DFT results

When Ba2 Ga1 Te5 Y1 [Cmc21] is calculated with r2SCAN+rVV10, the κ_L along the highest-κ direction at 300 K (r2SCAN, BTE) is 2.59 W m-1 K-1. We ran r2SCAN+rVV10 on Mg1 S1 Te1 Zn1 [R3m] and found that its κ_L along the highest-κ direction at 300 K (r2SCAN, BTE) is 17.48 W m-1 K-1. When CdAlBiTe [R3m] is calculated with r²SCAN, the κ_L along the highest-κ direction at 300 K (r2SCAN, BTE) is 7.09 W m-1 K-1. We ran r2SCAN+rVV10 on AgZnGaSe3 [Cm] and found that its κ_L along the highest-κ direction at 300 K (r2SCAN, BTE) is 2.34 W m-1 K-1. We ran r²SCAN on half-Heusler ErNiBi [F-43m] and found that its κ_L along the highest-κ direction at 300 K (r2SCAN, BTE) is 11.90 W m-1 K-1. When Ge1 O5 Sr1 Ti1 [P21/c] is calculated with r²SCAN, the κ_L along the highest-κ direction at 300 K (r2SCAN, BTE) is 5.02 W m-1 K-1. When kesterite Cu2BeSnS4 (temperature: 300) is calculated with r²SCAN, the κ_L along the highest-κ direction at 300 K (r2SCAN, BTE) is 6.69 W m-1 K-1, the directionally averaged lattice thermal conductivity κ_l at 300 K for a monoisotopic composition (Peierls–Boltzmann equation, r2SCAN) is 6.74 W m-1 K-1, the four-phonon contribution to the total scattering rate of heat-carrying phonons at 300 K (BTE, r2SCAN) is 13.0 %, the cutoff MFP giving half of the total lattice thermal conductivity at 300 K by the BTE with the r2SCAN meta-GGA is 131.3 nm, the lattice contribution to the thermal conductivity along a at 300 K (Boltzmann transport, r2SCAN functional) is 6.65 W m-1 K-1 and the lattice contribution to the thermal conductivity along b at 300 K (Boltzmann transport, r2SCAN meta-GGA) is 6.65 W m-1 K-1. When half-Heusler ScNiSb [F-43m] is calculated with r²SCAN, the κ_L along the highest-κ direction at 300 K (r2SCAN, BTE) is 14.39 W m-1 K-1.